Computed values

We ran HSE06 on a nearest-neighbor Cuᵢ–La_Hf pair in monoclinic HfO₂ and found that its complex binding energy (La_Hf⁰ + Cuᵢ⁺² -> (La_Hf–Cuᵢ)⁺², > 0 is attractive) is 0.81 eV, its complex binding energy (La_Hf⁻¹ + Cuᵢ⁺² -> (La_Hf–Cuᵢ)⁺¹, > 0 is attractive) is 0.62 eV, its complex binding energy (La_Hf⁻¹ + Cuᵢ⁺¹ -> (La_Hf–Cuᵢ)⁰, > 0 is attractive) is 0.42 eV and its complex binding energy (La_Hf⁻¹ + Cuᵢ⁻¹ -> (La_Hf–Cuᵢ)⁻², > 0 is attractive) is 0.12 eV.